- the gas-phase protolysis AlH(CH3)2 + HBr → AlH(CH3)Br + CH4: PBE0-D3(BJ)//ωB97X-D3(BJ) ΔH of reaction at 298 K -168.6 kJ/mol
- cubic Y2O3, O-site F next to Y-site Si (F_O–Si_Y), charge 0, on the Y site with 6 O at 2.25 to 2.33 Å, atom: F with 3 Y at 2.25 to 2.38 Å and 2 O at 2.82 to 2.83 Å, part of the defect: HSE06 ΔSCF on r2SCAN geometries (remark: such values missed their lab check, which had only other elements) F 1s core-level shift with respect to F_O in the +1 charge state -1.01 eV